Calculated properties

formula & symmetry & case & functional & remark & result \\
\hline
Tl2SrTiS4 & No. 18 & - & HSE06, on the structure from r2SCAN+rVV10 & - & HSE06 electronic dielectric constant 6.20 \\
Ti2MoC2N & No. 194 & - & DFT-r2SCAN & - & ρ(300 K) for 8 nm × 8 nm wire from r2SCAN 82.4 μΩ-cm \\
NaVN2 & No. 122 & - & HSEsol & - & total magnetic moment per atom 0.00 μ_B/atom \\
VRuP & F-43m & (311) surface & DFT-r2SCAN & may be polar & specific surface energy 2.08 J/m2 \\
Y4Sb3Te5 & No. 25 & - & r2SCAN+rVV10 & - & bulk modulus K 67 GPa \\
LiInSb4 & No. 22 & - & r2SCAN+rVV10 & - & E_f -0.19 eV atom⁻¹ \\
FeSnSb & No. 127 & - & DFT-r2SCAN & - & crystallographic density Dx 8.14 g/cm3; energy relative to competing phases 190 meV per atom; E_coh 3.31 eV atom⁻¹; density of states at the Fermi energy 0.49 per eV per atom \\
Fe7TaO12 & P1 & gap: HSE06 & Meep, on r2SCAN with the gap of HSE06 & - & mask ΔBF between two pitches 7.8 nm; contrast for dense lines and spaces on the mask 99.8 % \\
ThB2N & No. 166 & - & DFT-PBEsol & - & E_f -0.93 eV atom⁻¹ \\
La2Y & No. 63 & spin-orbit: if heavy & DFT-r2SCAN & - & ω_log (r2SCAN, with any SOC correction) 6.7 meV; clean-limit London penetration depth (r2SCAN, with any spin-orbit correction) 114 nm; intrinsic coherence length ξ0 (r²SCAN, SOC-corrected where applicable) 21 nm; r2SCAN pairing gap variation over the Fermi surface, with spin-orbit correction if any 24 %; electron–phonon coupling constant times mean square phonon energy (r2SCAN, including any spin–orbit correction) 75 meV² \\
Nb5SiSb2 & No. 140 & gap: HSE06, wavelength: 193, period: 100, width: 30, height: 150 & Meep, on r2SCAN+rVV10 & - & extinction ratio of the wire grid at 193 nm 27.7 dB; WGP transmittance at 193 nm 29 % \\
PbSn2GeTe4 & No. 8 & - & r2SCAN+rVV10 & - & a-axis lattice thermal conductivity at 300 K (r2SCAN, phonon BTE) 0.87 W/m-K; lattice thermal cond. κ_latt ∥ b (T = 300 K, r2SCAN, Boltzmann eq.) 1.16 W/m-K; lattice thermal conductivity κL in the c direction at 300 K from the phonon BTE with the r2SCAN functional 1.04 W/m-K; phonon mean free path at which the normalized cumulative κL reaches 0.5 (BTE with r2SCAN, T = 300 K) 9.5 nm; directionally averaged lattice thermal conductivity κl at 300 K for a monoisotopic composition (Peierls–Boltzmann equation, r2SCAN) 1.04 W/m-K; proportion of heat-carrying phonon scattering due to four-phonon interactions in an r2SCAN BTE calculation at 300 K 12.3 % \\